First-principles data

reconstructed bare monoclinic HfO2(001) with O then replaced by 2 Cl at 2.8 per nm², recoil ejection of HfCl from the surface, kick along the outward normal to the group HfCl as a whole, which has 3 Hf-O and 1 Hf-Cl bonds to the surface and whose Hf lies 2.27 Å below the highest atom, 1.06 nm² cell at 0 K, one trajectory after a recoil of 12.06 eV by r2SCAN molecular dynamics (remark: may be off, as the trajectory didn't conserve energy well) => net potential-energy increase ΔEp after 16.26 fs 1.45 eV, net potential-energy increase ΔEp after 33.76 fs 4.06 eV, net potential-energy increase ΔEp after 57.76 fs 6.11 eV, net potential-energy increase ΔEp after 88.69 fs 6.82 eV, net potential-energy increase ΔEp after 136.01 fs 8.36 eV, net potential-energy increase ΔEp after 178.01 fs 8.32 eV